RbHO [No. 36] by evGW0@r2SCAN -> computed band gap 6.71 eV
TlMgInCl6 [No. 149] by DD-r2SCANH -> computed band gap 6.35 eV
titanium orthosilicate [No. 82], +1.5% biaxial strain in the (001) plane by HSE12s -> computed band gap 6.15 eV
BaAg2SnS2Se2 [No. 5], +2% biaxial strain in the (001) plane by PBEsol -> computed band gap 0.17 eV